Relaxed structures from a DFT study of the etch step (*O)2SiF2 + CF3(g) → (*O)SiF2(CF3) + *O• (CF3• breaking the Si-O back bond, from the Si side) on amorphous SiO2 with 4.1 F per nm²

They can include metastable forms, forms that only their symmetry keeps from distorting, and reference structures, such as a clean host or a free molecule. Many lattices were held, and may come from another functional. Learned potentials proposed many of the starting structures, and made any amorphous part.

A slab (1 C, 9 F, 6 H, 54 O and 29 Si atoms, net moment 1 μB), relaxed in r2SCAN+rVV10 with the first 34 atoms held:
99
Lattice="12.0481 0 0 -0.1842 12.0409 0 0 0 25" pbc="T T F"
H 6.495 8.504 6
H 1.397 2.37 6.221
H 5.891 4.253 6.189
H 11.44 11.547 6.235
O 0.269 11.591 6.618
O 0.771 2.226 6.933
O 8.161 3.645 7.092
H 10.633 4.226 7.212
Si 6.606 3.958 7.436
Si 6.571 8.685 7.449
Si 0.771 0.764 7.654
O 7.192 10.182 7.744
H 2.94 4.14 7.884
Si 9.444 3.98 8.027
O 5.941 2.668 8.148
O 7.549 7.546 8.092
O 5.076 8.57 8.086
O 2.237 0.405 8.21
O 6.488 5.182 8.481
O 9.145 0.083 8.704
O 11.695 0.874 8.784
O 9.067 5.368 8.81
O 3.884 10.753 8.875
O 9.703 2.679 8.951
Si 7.654 6.183 8.968
Si 7.948 10.878 9.001
Si 3.326 0.06 9.347
Si 10.2 1.178 9.301
Si 4.285 9.267 9.312
O 8.806 9.659 9.647
O 2.968 8.441 9.835
O 6.863 11.426 10.101
O 5.329 9.28 10.562
O 2.308 11.819 10.685
Si 3.012 4.296 9.327
O 3.003 5.892 9.467
O 4.471 1.163 9.66
Si 5.359 2.517 9.662
O 4.383 3.75 9.982
O 1.803 3.585 10.143
O 7.313 6.451 10.523
Si 2.846 7.024 10.576
O 6.533 2.624 10.789
O 10.341 1.091 10.902
Si 9.182 9.479 11.223
O 1.399 6.801 11.281
O 11.731 3.274 11.541
O 10.663 10.018 11.495
O 4.124 7.038 11.587
O 9.045 3.184 11.75
Si 1.299 3.309 11.661
O 9.009 7.962 11.74
Si 7.102 11.496 11.71
Si 10.454 2.363 11.91
Si 4.972 8.398 11.922
Si 7.611 2.447 11.981
Si 7.666 7.08 11.962
Si 2.001 0.289 12.134
O 7.954 0.871 12.06
O 8.147 10.35 12.101
O 1.962 1.923 12.216
O 0.313 11.82 12.343
O 6.409 7.956 12.518
O 1.691 4.577 12.627
Si 1.167 6.12 12.74
O 5.845 11.36 12.728
Si 11.415 10.607 12.797
F 4.702 4.394 12.855
O 3.998 9.261 12.877
O 7.983 5.93 13.046
O 11.698 6.116 13.34
O 0.245 9.358 13.327
O 2.739 11.613 13.261
O 10.721 1.83 13.4
O 7.115 2.818 13.484
O 1.923 7.176 13.732
O 10.366 11.249 13.872
C 4.337 4.841 14.049
Si 3.357 10.281 13.963
F 4.929 5.989 14.327
Si 1.138 8.48 14.358
Si 5.897 11.389 14.373
Si 10.27 0.705 14.457
F 9.238 4.224 14.536
Si 8.561 5.652 14.514
O 8.745 1.043 14.85
Si 7.385 1.919 14.822
F 7.123 10.525 14.848
O 6.189 0.844 14.934
Si 11.306 6.494 14.889
O 9.709 6.7 14.948
O 2.275 9.493 14.885
O 4.543 10.751 14.942
F 4.574 3.939 14.983
O 0.06 7.819 15.384
F 7.41 5.687 15.568
F 11.151 0.85 15.75
F 11.725 5.297 15.819
F 7.325 2.866 16.065
